1. Ge11C (Cm, monoclinic): PET-OMAD-S (machine-learned potential) elastic Debye temperature 337.0 K
2. titanium arsenide (Fm-3m, cubic): PET-OMat-S (machine-learned potential) elastic Debye temperature 375.5 K
3. GaAl2As2P (P3m1, trigonal): r2SCAN elastic Debye temperature 418.1 K
4. Al2PAs (R3m, rhombohedral): PBEsol elastic Debye temperature 442.9 K
5. NaAu3Se2 (P-3m1, trigonal): PBEsol+D3(BJ) elastic Debye temperature 120.5 K
6. In4PAs3 (Cmm2, orthorhombic): GFN1-xTB (tight binding) elastic Debye temperature 188.1 K
7. B2AsSb (P-4m2, tetragonal): PBEsol elastic Debye temperature 552.9 K
8. GeSn2N4 (P21/m, monoclinic): PET-MAD-S 1.6 (machine-learned potential) elastic Debye temperature 369.4 K
9. CoCuAl2 (P4/mmm, tetragonal): PBE elastic Debye temperature 473.1 K
10. ruthenium diphosphide (Pnnm, orthorhombic), using the RuAs2 cell parameters: PBE elastic Debye temperature 540.4 K
11. MnZn3 (Pm-3m, cubic): PBE (remark: not the ground state) elastic Debye temperature 350.0 K
12. ZrAg (P4/mmm, tetragonal): EAM (force field) elastic Debye temperature 228.4 K
13. InNaO (P4/mmm, tetragonal): MACE-MPA-0 (machine-learned potential) elastic Debye temperature 352.6 K
14. Cd3ZnSe3Te (P3m1, trigonal): PBEsol elastic Debye temperature 188.6 K
15. Pb2CGe (P-4m2): PBEsol elastic Debye temperature 144.2 K
16. LiZnPTe4 (I-4): PBEsol elastic Debye temperature 137.7 K
17. SiZrCN (P4/mmm, tetragonal): r2SCAN elastic Debye temperature 789.4 K
18. Li2BiPF12 (P-1): PBEsol elastic Debye temperature 281.2 K
19. GeSi4C5 (Cm, monoclinic): PET-OMat-S (machine-learned potential) elastic Debye temperature 842.7 K
20. B3P2N (Cmc21, orthorhombic): SevenNet-l3i5 (machine-learned potential) (remark: doubtful: it relaxed to a cell whose proportions differ from the given one's by over 8%) elastic Debye temperature 905.7 K
21. cadmium tin arsenide (R-3m, rhombohedral): MACE-MPA-0 (machine-learned potential) elastic Debye temperature 220.7 K; vs measured: CdSnAs2 (I-42d): Debye temperature = 234 K (from data near 4 K, thermal conductivity)
22. Ga5AlN6 (Cm, monoclinic): GFN1-xTB (tight binding) elastic Debye temperature 459.0 K
23. In2GaSb3 (Cc, monoclinic): SevenNet-0 (machine-learned potential) elastic Debye temperature 159.9 K
24. Nb2Ge (P-3m1, trigonal): PBEsol elastic Debye temperature 291.3 K